Simulation summary

Mn2CoNi [P4/mmm], +3.6% shear strain between [100] and [001] by PBEsol -> magnetic moment 2.2 μB per atom
LiBiV2O7 [P21, monoclinic] by r2SCAN -> magnetic moment 0.0 μB per atom
BiFe2SbO6 [Cm, monoclinic], (100) plane strained biaxially by +2%, remaining dimensions unchanged by PW91 -> magnetic moment 1.0 μB per atom
La2FeAlO6 [R-3, rhombohedral], (0001) in-plane biaxial strain of +3% by PBEsol (remark: doubtful) -> magnetic moment 0.1 μB per atom
Mn3ZnN [Pm-3m, cubic] by PBE (remark: not the ground state) -> magnetic moment 0.8 μB per atom
Lu2FeO4 [Cmce] by PBE+U -> magnetic moment 0.0 μB per atom
MnFe2Ni9 [P4/mmm, tetragonal] by RPBE -> magnetic moment 1.2 μB per atom
Na3Fe3PtO8 [R-3m, rhombohedral] by PBEsol (remark: not the ground state; doubtful: the cells may be in different spin or electronic states, so their differences needn't come from the stated change) -> magnetic moment 0.9 μB per atom